HSE06-D3(BJ)//r²SCAN+rVV10 predicts that a full inhibitor layer of pyrrole (bound by pyrrole + OH* → C4H4N* + H2O) on amorphous SiO2 with 4.1 OH/nm² (lateral cell area 1.45 nm², 2.8 molecules per square nanometre) (remark: r2SCAN+rVV10 missed its lab check on layers' densities and losses; one patch of a glass that a learned potential made; the full layer is unfavourable at 200 °C and 100 Pa; the slab has a lower form; this layer may not form) has a mean reaction energy per molecule of 0.45 eV and a reaction energy of putting back the most weakly held molecule of 0.70 eV.